DFT results

1. Li2Pb2CuB4O10 (C2/c): r²SCAN+U net moment 0.05 μB/atom
2. monoclinic Sc$_6$P$_2$OS$_3$ (C2/m): r2SCAN meta-GGA elastic constant (C11) 204 GPa, elastic constant (C12) 40.5 GPa, elastic constant (C13) 47.2 GPa, elastic constant (C22) 202 GPa, elastic constant (C23) 79.3 GPa, elastic constant (C33) 195 GPa